Calculated properties

α-cristobalite SiO2(101) with 2.4 OSiMe3 and 2.4 OH per nm², Cl atom (bonded to Ta; Cl-Ta 2.26 Å) of intact adsorbed TaCl5, coverage 0.61 per nm² / r²SCAN on r²SCAN+rVV10 geometries (remark: one of several forms of this termination) / Bader charge of Cl (ground state): -0.48 e / Bader charge of Cl (with the core hole, counting its charge): 0.12 e / adsorbate's gain of Bader electrons with the core hole (which overstates the charge transfer): 0.13
SiCl4 adsorbed on bare Pt(111), coverage 0.94 per nm², reacted: split into SiCl3 (on Pt) and Cl (on Pt), 1 Si-Cl bond opened / vdW-DF2 (remark: the same calculation in r2SCAN+rVV10 missed its lab check; other products may be lower) / reactive adsorption energy from the gas (negative if exothermic): -1.02 eV
OH-covered Cu2O(100) (5.6 bridging OH per nm²), a model for native Cu oxide, reaction [C4H9O3P]H* + HfCl4 → [C4H9O3P]HfCl3* + HCl at a full inhibitor layer of butylphosphonic acid (bound by BuPO3H2 + OH* → PC4H10O3* + H2O; 5.6 per nm²), surface cell area 1.43 nm², p = 10 Pa / transition-state theory on r²SCAN+rVV10 (remark: not checked against measurements; from a constrained structure, not a true saddle; the final products' energy is unknown; with estimated vibrations) / log10 of the net rate per site in s⁻¹, ignoring competing reactions (150 °C): -48.3 / log10 of the net rate per site in s⁻¹, ignoring competing reactions (250 °C): -39.1 / log10 of the net rate per site in s⁻¹, ignoring competing reactions (350 °C): -32.9
O interstitial at the asymmetric Σ75 (3 -4 0)/(2 -11 10) grain boundary in bcc W (52.2°), site ranked 106 of 117 by stability with a machine-learned interatomic potential (1 = most stable), 0.66 solute atoms/nm² / r2SCAN meta-GGA (remark: not checked against measurements; it moved off that site as it relaxed) / segregation energy from its most stable site in bulk W (negative if bound): -1.15 eV